Calculations on ZrPS (space group P4/nmm) with r²SCAN yield an electronic density of states at the Fermi level N(EF) of 0.32 per eV per atom.
With r²SCAN, we obtain for Fe3Ge (space group I4/mmm) an electronic density of states at the Fermi level N(EF) of 0.57 per eV per atom.
With r²SCAN, we obtain for intermetallic Ca3Au8In (space group R3m) an electronic density of states at the Fermi level N(EF) of 0.42 per eV per atom.
With r²SCAN, we obtain for LaCuAl3 (space group I-4m2) an electronic density of states at the Fermi level N(EF) of 0.29 per eV per atom.
With r²SCAN, we obtain for Hf2CuSi4 (hafnium copper silicide) (space group Cmcm) an electronic density of states at the Fermi level N(EF) of 0.25 per eV per atom.
Calculations on elemental gallium (Ga) (space group Cmcm) with r²SCAN yield an electronic density of states at the Fermi level N(EF) of 0.31 per eV per atom.
With r2SCAN+rVV10, we obtain for Sn6AsSe3S2 (space group C2/m) an electronic density of states at the Fermi level N(EF) of 0.28 per eV per atom.
With r²SCAN, we obtain for intermetallic Ca2LaAg2Sn2 (space group R-3m) an electronic density of states at the Fermi level N(EF) of 0.37 per eV per atom.